At the DFT-r2SCAN level, RbIO4 (I41/a) (at 300 K) shows a lattice thermal conductivity κ$_{L}$ of 0.92 W/(m K), a lattice thermal conductivity κ$_{l}$ in the absence of isotopic disorder of 0.92 W/(m K), a polycrystalline lattice thermal conductivity (100 nm grain size) of 0.82 W/(m K), a lattice thermal diffusivity of 0.54 mm²/s, an isochoric heat capacity per unit volume of 1.72 MJ/(m³ K) and a heat-capacity-weighted mean anharmonic linewidth relative to frequency (%) of 5.4.